compound	symmetry	case	theory	remark	result	measured
Fm-3m Cu(100) grown on I41/a SrWO4(001)	-	-	r2SCAN+rVV10	-	shortest interfacial contact distance 2.14 Å; interface dipole 1.07 eV	-
Fm-3m Ar(100) grown on Fm-3m LiF(100)	-	-	r2SCAN+rVV10	-	interface separation energy 0.0919 J/m2; shortest interfacial contact distance 3.65 Å; interface dipole 0.0531 eV	-
a-PTaO5 in contact with GaN	-	-	dielectric-dependent PBE0	a learned potential made the glass	calculated E_g of the dielectric 6.40 eV	-
Pm-3m SrTiO3(100)/C2221 Y3TaO7(010) heterostructure	-	-	r2SCAN+rVV10 with HSE06 band edges	-	valence band offset (film relative to the substrate) 0.117 eV; conduction band offset (film relative to the substrate) -1.61 eV	-
intermetallic Pt3InSn	No. 166	partner: GaN(10-10)	r2SCAN+rVV10 with HSE06's edges	-	Schottky barrier E_C − E_F at the junction with GaN(10−10) (r2SCAN+rVV10, HSE06-corrected band edges) 1.84 eV; p-type Schottky barrier height on GaN(10−10) (r2SCAN+rVV10 with HSE06 band edges) 1.41 eV	-
I41/amd ScVO4(100) grown on P42/mnm TiO2(110)	-	-	r2SCAN+rVV10	-	interface separation energy 1.01 J/m2; shortest interfacial contact distance 2.08 Å; interface dipole -0.0193 eV	-
C2/m NbSb2(20-1) grown on F-43m ZnS(110)	-	-	r2SCAN+rVV10	this method failed a lab check: work of separation	interface separation energy 0.484 J/m2	-
Fm-3m KBr(100) on Fm-3m PbTe(100), fit 2	-	-	r2SCAN+rVV10 with HSE06 band edges	-	valence band offset (film relative to the substrate) -2.17 eV; conduction band offset (film relative to the substrate) 2.96 eV	-
β-Al0.25In0.5Ga1.25O3/β-Al0.5In0.25Ga1.25O3 on β-Ga2O3(010)	-	-	a dielectric-dependent hybrid + spin-orbit coupling	-	conduction band offset (second layer relative to the first layer) 0.535 eV; calculated bandgap of the first layer 4.58 eV; calculated bandgap of the second layer 5.17 eV	-
Cmcm NbB(001) on P63mc Ru7B3(11-20)	-	-	r2SCAN+rVV10	-	interface separation energy 5.63 J/m2; shortest interfacial contact distance 1.75 Å; CPD -1.47 eV	-
Fm-3m NaI(100)/I4/mcm RbN3(001) heterostructure	-	-	r2SCAN+rVV10 with HSE06 band edges	-	valence band offset (film relative to the substrate) 0.838 eV; conduction band offset (film relative to the substrate) -0.253 eV	-
FeB-type HfSi	-	-	DFT (r2SCAN)	-	formation energy per atom -0.86 eV atom⁻¹	formation enthalpy = -142 kJ/mol (298 K)